First-principles data

We ran HSE06 ΔSCF on r²SCAN+rVV10 geometries on a surface In atom (bonded to 4 O and F, and to Cl of the adsorbate; 1.2 Å below the adsorbate-free surface's top heavy atom) beside reacted SiMe3Cl (split into C3H9FSi (with F from the slab, with no bond to the surface) and Cl (on In)) on fluorinated bixbyite In₂O₃(111) at a bridging F coverage of 3.4 nm⁻² (coverage 0.56 per nm²) (remark: its lab check passed, but had no case like this; other products may be lower) and found that its XPS chemical shift of In 3d5/2 from the substrate component is 0.57 eV.
We ran r²SCAN ΔSCF on r²SCAN+rVV10 geometries on an In atom (in C2H7InNO; bonded to O and N, and to 2 O of the surface) of the adsorbed product of the step O-In(NMe2)2* + H2O → O-In(NMe2)(OH)* + HNMe2 (earlier: In(NMe2)3 monomer binds at O-H and loses NMe2 as HNMe2) on (0001)-oriented wurtzite-phase ZnO, surface-hydroxylated to 5.6 bridging OH groups/nm² (coverage 0.92 per nm²) (remark: not checked against measurements; the slab has an unscreened polarization field; the product may have lower forms) and found that its core-level In 3d5/2 binding-energy shift (relative to In bonded to 3 N in gaseous In(NMe2)3) is -2.67 eV, its initial-state part of the In 3d5/2 shift (relative to In bonded to 3 N in gaseous In(NMe2)3) is -1.94 eV and its final-state (screening) part of the In 3d5/2 shift (relative to In bonded to 3 N in gaseous In(NMe2)3) is -0.73 eV.
We ran PBEsol ΔSCF on r²SCAN+rVV10 geometries on an In atom (bonded to 3 C, and to O of the surface) of intact adsorbed (3-dimethylaminopropyl)dimethylindium on a-InGaZnO₄ functionalized with OH at 6.9 groups/nm² (coverage 0.86 per nm²) (remark: not checked against measurements; one small patch, and a learned potential made the glass; the surface is metastable, as it has a lower form; partly dissociated, with a bond stretched by over 18%; a bond of the surface opens) and found that its core-level In 3d5/2 binding-energy shift (relative to In bonded to 3 C and N in gaseous InMe2(dmp)) is -0.66 eV.